[r2SCAN+rVV10] Ag₃Sn (Pm-3m), Au-for-Ag substitution, substituted fraction x = 1/24: substitution energy = -0.20 eV
[PBEsol+SOC] rock-salt plutonium antimonide: calculated band gap = 0.00 eV
[r2SCAN] Ca₂N₂S (C2/c): unit-cell parameter a = 13.74 Å, b-axis lattice constant = 3.925 Å, lattice parameter c = 6.746 Å, ρ = 2.663 g/cm³, avg. NN distance rNN = 1.998 Å, interaxial angle β in the conventional cell = 106.0 degrees
[vdW-DF3-opt1] Pd₂ScY (Fm-3m), (110) facet, 7.1 Å thick: calculated band gap = 0.00 eV
[r2SCAN+D3(BJ)-ATM] La2Pt3Zn2 (P21/m), Au substituting for Zn, 1 in 8: density of states within about 0.4 eV of the Fermi energy = 0.473 states/eV per atom
[HSE12s] imiterite (Ag2HgS2) (P21/c), (010) surface, 11.8 Å film: calculated band gap = 1.74 eV
[HSE06] AlIrLa, film, in (010) orientation,, about 8 Å thick, orientation given in the ordered crystal's axes, with antimony in place of the outermost aluminum: electron work function = 3.40 eV
[optB88-vdW] Mo₄Nb₃W (P4/mmm), neutral vacant Mo site (14-fold site), supercell size: 32 atoms: density of states within about 0.4 eV of the Fermi energy = 0.714 states/eV per atom
[HSE06] Ca₃Sn (P6₃/mmc), neutral Ca-on-Sn antisite, supercell size: 24 atoms: density of states within about 0.4 eV of the Fermi energy = 0.520 states/eV per atom
[LDA] MgSb₂Zr (P-3m1): calculated band gap = 0.00 eV
[r2SCAN+D3(BJ)-ATM] Li2RuBr6 (P-31m): enthalpy of formation = -1.16 eV per atom
[MS1] rhombohedral scandium trifluoride (R-3c), neutral vacant Sc site, supercell size: 32 atoms: net spin magnetization integrated over the cell = 3.001 Bohr magnetons, largest local spin magnetic moment μ_spin = 0.855 Bohr magnetons